Computed values

[DFT (r2SCAN)] 4H-SiC [P63mc], complex of a Si-site vacancy and a Ga substitutional on Si (V_Si–Ga_Si), on the hexagonal site of Si and the quasi-cubic site of Si, net spin 3 μB at charge -2 and 2 μB at charge -3 (remark: the spin is unsure; the pair isn't bound at some charges; such values missed their lab check): Franck–Condon relaxation energy in charge state -2 after a vertical transition from charge state -3 = 0.29 eV, Huang–Rhys factor in charge state -2, starting from the geometry of charge state -3 = 4.0, effective vibrational quantum ħΩ at charge -2 along the generalized coordinate Q between charge states -2 and -3 = 63 meV, Franck–Condon relaxation energy in charge state -3 after a vertical transition from charge state -2 = 0.28 eV, Huang–Rhys factor in charge state -3, starting from the geometry of charge state -2 = 3.7, effective vibrational quantum ħΩ at charge -3 along the generalized coordinate Q between charge states -2 and -3 = 66 meV
[HSEsol] zinc-blende GaAs [F-43m], complex of Ga on the As site and a C substitutional on As (Ga_As–C_As), in its lowest form at each charge (remark: the spin is unsure): lowest eigenvalue of the elastic dipole tensor in charge state -1, with the Fermi level at the VBM (positive for lattice expansion) = -16.2 eV, P_2 (principal elastic dipole components ordered P_1 ≤ P_2 ≤ P_3, positive = expansive), q = -1, E_F = E_VBM = -7.9 eV, elastic dipole tensor, max. principal value (q = -1, E_F at VBM, > 0 for expansion) = -4.6 eV
[ωB97M-V/SMD//B3LYP-D4] aqueous cleavage of the Si-Sb bond of SiF3-SbH2 (a cluster model of antimony-doped silicon) by F⁻, 3 further explicit waters, etchant at 1 mol/L, associative path (remark: this method missed its lab check; rough, as its top isn't a saddle): Gibbs energy of activation at 25 °C taken as the largest increase from the reactants or any preceding minimum = 34.2 kJ/mol, log10(k_Eyring/s⁻¹) per bond at 25 °C with 1 mol/L etchant = 6.8, log k_2 (Eyring, per bond, k_2 in M⁻¹ s⁻¹, 25 °C, infinite dilution) = 6.8
[ωB97M-V with measured sublimation enthalpies and rev-vdW-DF2's formation energy of the solid] reaction Ni(iPr-dad)2(g) + Al(CH3CH(CH2)CH3)3(g) → NiAl(s) + 2 iPr-dad(g) + 3 CH3C(CH2)CH3(g) + 3/2 H2(g), iPr-dad: 1,4-diisopropyl-1,4-diazabutadiene (remark: this method missed its lab check): ΔH_r at 298 K = 0.91 eV
[transition-state theory on RPBE//r²SCAN+rVV10] (0001) face of beta-Si3N4 bearing 6.0 chlorine atoms and 6.0 NH groups per square nanometer, etch step (*N)2(*NH)SiCl + HF(g) + H2O(g) → (*N)2SiClF + *NH2 + H2O(g) (HF breaking the Si-N back bond (to *NH), with H2O as the proton's relay), 1.50 nm² cell (remark: r2SCAN+rVV10 missed its lab check on barriers; a lower path may exist; the path runs on past a lower adduct): log10 of the rate constant in s⁻¹ for reaction from the adsorbed state at 25 °C = -41.5
[r²SCAN-D4/SMD//B3LYP-D4] aqueous-phase scission of the tin–oxygen bond in Sn(OH)2F-OSn(OH)3 (a molecular model for SnO2) by the OH⁻ ion, 3 further explicit waters, etchant at 1 mol/L, hydrolysis (remark: this method missed its lab check; includes the metal's uptake of water; the metal may hold too few waters; forms with a further bridge, which can be much lower, were left out): Gibbs free energy of the reactant complex relative to the separated reactants at 25 °C = -184.4 kJ/mol, Gibbs energy of the activated complex for tin–oxygen bond rupture minus that of the isolated reactants at 25 °C = -136.4 kJ/mol
[G0W0@ωB97X-D3(BJ)//ωB97X-D3(BJ)] gaseous Se(NEtMe)(OH), name: (ethylmethylamido)(hydroxo)selenium: ionization energy of occupied level 13, counted from the highest, degenerate levels grouped = 16.9 eV, ionization energy of occupied level 14, counted from the highest, degenerate levels grouped = 19.2 eV
[DFT (r2SCAN)] O-deficient site (V_O) with added N close to the a-HfO2/a-SiO2 interface, 1.5 Å into the amorphous SiO2 from interface 1 (remark: one site in one model; not checked against measurements): DFT reaction energy of passivation against N2 molecules, E_F at mid-gap in amorphous HfO2 (negative values exothermic) = -1.28 eV, energy of reaction for passivation from NH3 with 3/2 H2 given off, Fermi energy at midgap of amorphous HfO2 (negative = exothermic) = -0.29 eV
[B2GP-PLYP-D3(BJ)//ωB97X-D3(BJ)] the gas-phase dissociation Hf(OMe)4(PMe3) → Hf(OMe)3(PMe3) + OCH3 (remark: not checked against measurements): bond dissociation energy (BDE) at 0 K = 5.11 eV
[r²SCAN molecular dynamics] AlAs [F-43m], recoiling As atom, bonded to 4 Al, 144-atom cell at 0 K, kicked along [1 0.08 0.09], 55° from pointing at a bonded neighbour, on a line that passes 1.5 Å from the Al atom 4.5 Å ahead, one trajectory after a recoil of 14.3 eV: t(E_pot,max) = 165.4 fs, recoil atom displacement at peak potential energy = 3.68 Å, d_min(Al–Al) reached in the cell = 2.61 Å, Al–As distance of closest approach in the simulation cell = 2.08 Å, d_min(As–As) reached in the cell = 2.15 Å
[RPBE on r²SCAN geometries] RuTi [Pm-3m], dissolved Cd, rich limits set by the pure elements or spontaneous vacancies, ignoring other compounds (remark: the same calculation in r2SCAN missed its lab check; may not be converged with the cell's size; this route is in doubt): activation energy for Ti-vacancy-mediated diffusion at equilibrium under Ru-rich conditions, referenced to the most stable site = 4.51 eV, equilibrium E_a for Ti-vacancy-assisted diffusion from the ground-state site, Ti-rich = 6.92 eV
[RPBE] N at the Σ11 (113)[1-10] symmetric tilt grain boundary in fcc Ag, one solute atom per 0.70 nm² (remark: only its sign in r2SCAN was checked against measurements): solute-induced change in the work of separation per solute atom in the Rice-Wang model, lowest-energy site on either fracture surface (negative = embrittling) = -0.19 eV
[RPBE//rev-vdW-DF2] surface reaction SiH2Cl2* → SiHCl2* + H* on the silicon-terminated (111) face of C54-phase TiSi2 at an initial CH3 coverage of 10.3 per nm², 1.36 nm² cell (remark: the layer has a lower arrangement that the search missed; the surface itself rearranges; counts from the reactant's rearranged layer; may include a further rebuilding of the surface; the barrier may be too low, as DFT didn't follow the whole path): saddle-point energy with respect to the gaseous reactant = 2.60 eV
[DD-RSH-CAM] tetragonal ordered In0.5Al0.5P [P-4m2], Rh substitutional on Al (Rh_Al) (remark: a charge may not be stable): highest thermodynamically stable charge state = 2 e
[DFT (r2SCAN)] amorphous In-Zn oxide (In:Zn = 1:1), O atom (bonded to 2 In and 2 Zn; 2.97 Å from the defect) at an O vacancy holding one H (charge +1; as H on metal; the missing O was bonded to 2 In and 2 Zn; nearest metals Zn at 1.9 Å, In at 2.1 Å, In at 2.2 Å, Zn at 2.3 Å and Zn at 3.0 Å) (remark: such values missed their lab check; a learned potential made the glass): ¹⁷O NMR quadrupolar coupling parameter C_Q = -1.71 MHz, quadrupolar asymmetry parameter η_Q = 0.61
[HSE06 on r²SCAN geometries] amorphous In-Zn-O with In:Zn = 1:2, O atom (bonded to 1 In and 3 Zn; 3.92 Å from the defect) at an O vacancy (charge +2; the missing O was bonded to 2 In and 2 Zn; nearest metals Zn at 2.2 Å, Zn at 2.7 Å, In at 2.8 Å, In at 3.0 Å and Zn at 3.1 Å) (remark: such values missed their lab check; a learned potential made the glass): ¹⁷O NMR quadrupolar coupling parameter C_Q = -2.87 MHz